SCAN run on CuB₂O₄ [C2/c] (remark: not the ground state; doubtful: it includes the strain energy of another functional's geometry) finished: formation energy per atom = -2.1 eV per atom
vdW-DF-cx run on barium strontium sulfide BaSr₂S₃ [Immm] (remark: doubtful: it includes the strain energy of another functional's geometry) finished: formation energy per atom = -2.1 eV per atom
r2SCAN+rVV10 run on cesium cadmium zirconium sulfide Cs₂Cd₃Zr₂S₈ [P-1] finished: formation energy per atom = -1.3 eV per atom
r²SCAN run on Cd3Zn3Se2Te4 [Cm] finished: formation energy per atom = -0.6 eV per atom
PET-OMAD-S (machine-learned potential) run on MgCdGe₂P₄ [I-4] finished: formation energy per atom = -0.2 eV per atom
r2SCAN+D3(BJ) run on LaOH [R-3m] finished: formation energy per atom = -2.4 eV per atom
r²SCAN run on gold indium silicide Au₂InSi₃ [P-4m2] finished: formation energy per atom = 0.2 eV per atom
DFT-LDA run on La₂Se₃S [Imm2] (remark: doubtful: it includes the strain energy of another functional's geometry) finished: formation energy per atom = -1.7 eV per atom
HSE run on yttrium titanium boride YTiB₄ [P6/mmm] finished: formation energy per atom = -0.9 eV per atom
DFT-LDA run on MoTaNbC3 [P-3m1] finished: formation energy per atom = -0.4 eV per atom
LAK run on rubidium gallium bromide Rb₄GaBr₅ [I4] (remark: doubtful: it includes the strain energy of another functional's geometry) finished: formation energy per atom = -1.8 eV per atom
RPA@r2SCAN run on tin chloride SnCl₃ [R-3] finished: formation energy per atom = -1.0 eV per atom
GGA-PBEsol run on Pb6HgS6Se [R3m] finished: formation energy per atom = -0.3 eV per atom
GGA-PBEsol run on calcium tin selenide CaSn₃Se₄ [Pm-3m] finished: formation energy per atom = -0.8 eV per atom
PBEsol+D3 run on AgAuGa2Se4 [P2/m] finished: formation energy per atom = -0.2 eV per atom
HSE run on MgPt₂Zn₂Ga₂ intermetallic [R-3m] (remark: doubtful: it includes the strain energy of another functional's geometry) finished: formation energy per atom = -0.6 eV per atom